First-principles data

An O atom (bonded to 2 Ga and 1 Zn; 3.50 Å from the defect) at an O vacancy (charge +2; the missing O was bonded to 3 Ga; nearest metals Ga at 2.3 Å, Ga at 2.3 Å, Ga at 2.6 Å, Ga at 2.8 Å and Ga at 3.5 Å) in a-Ga-Zn-O (cation ratio Ga:Zn = 5:1) was studied in HSE06 on r2SCAN geometries (remark: such values missed their lab check; a learned potential made the glass), where its ¹⁷O quadrupolar coupling constant C_Q equals 6.00 MHz. Within rev-vdW-DF2, the formation of H* and O* from OH* on the Si-terminated IrSi(011) slab (bulk lattice parameters b < a < c) (remark: not checked against measurements) is found to have a Δ_rE for separately adsorbed species of 1.06 eV. Within HSE06 on r2SCAN geometries, a Zn atom (bonded to 4 O at 1.90 to 2.11 Å) in amorphous In-Ga-Zn oxide (In:Ga:Zn = 5:1:6) (defect-free, quenched sample 4) (remark: such values missed their lab check; a learned potential made the glass) is found to have a ⁶⁷Zn NQCC (C_Q) of 29.4 MHz. An O atom (bonded to 4 In at 2.08 to 2.31 Å) in amorphous 4:1:1 indium-gallium-zinc oxide (pristine, quenched model 2) was studied in HSE06 on r2SCAN geometries (remark: such values missed their lab check; a learned potential made the glass), where its ¹⁷O quadrupolar coupling constant C_Q equals -1.85 MHz.